crystal & symmetry & case & functional & result \\
\hline
La$_5$Ge$_3$N & P6$_3$/mcm & (11$\bar{2}$2) surface plane & r2SCAN+rVV10 & surface energy γ 1.02 J/m^2 \\
TlTbTe$_2$ & R$\bar{3}$m & (0001) surface plane & the study of adsorption in HSE06 (starting from r2SCAN+rVV10's structures) & E$_{ads}$ of CO (HSE06) -0.06 eV \\
NaSn$_3$Te$_4$ & Cmmm & - & r2SCAN+rVV10 & magnetic moment 0.00 μB per atom \\
InPbLiO₄(001) & P4₃22, #95 & - & r2SCAN+rVV10 & IP 6.46 eV \\